* polar orthorhombic (Pca21) ZrO2 with Sr on 3.12% of the cation sites and compensating vacancies on 1.56% of the O sites, (001) film at +1% biaxial strain, one quasi-random Zr31SrO63 cell: r2SCAN (remark: not checked against measurements) cell length a 5.350 angstrom, cell parameter b 5.128 angstrom, c lattice parameter 5.091 angstrom
* Nb,N-codoped polar orthorhombic HfO₂ (Pca2₁) with Nb on 12.5% of cation sites and N on 6.25% of anion sites, stress-free, one quasi-random Hf28Nb4O60N4 cell: r2SCAN+rVV10 (remark: not checked against measurements) cell length a 5.224 angstrom, cell parameter b 5.001 angstrom, c lattice parameter 5.038 angstrom